Computed values

PBEsol gives a (010) slab of Cd3Zn2S3Te2 (space group Cm) (d_slab = 4.2 Å) a surface energy of 0.3 J/m².